Simulation summary

Task: estimate the TASK result for an O vacancy with 2 Al in place of Hf and Zr beside it near the interface of orthorhombic Hf0.5Zr0.5O2(100) on amorphous SiO2 (0.3 Å from interface 1, on the orthorhombic Hf0.5Zr0.5O2 side) (remark: one site in one model; involves a charge at which the stack's own anions bond to each other; the same calculation in HSE06 missed its lab check).
Answer: transition level above valence band of orthorhombic Hf0.5Zr0.5O2 (+2/0) 0.65 eV